Calculated properties

NH2 on Al/Co-terminated CoAl(110) by rev-vdW-DF2 => sum of net atomic Bader charges over the adsorbate -0.66 e, adsorption-induced work function change at a coverage of one adsorbate per 0.91 nm² -0.44 eV, top harmonic vibrational frequency of the adsorbed species 3413 cm^-1
adsorbed CH3C(CH3)CH3 on ε-TaN(10-11) (N termination) by rev-vdW-DF2 => sum of net atomic Bader charges over the adsorbate -0.46 e, adsorption-induced work function change at a coverage of one adsorbate per 1.12 nm² -0.42 eV, top harmonic vibrational frequency of the adsorbed species 3023 cm^-1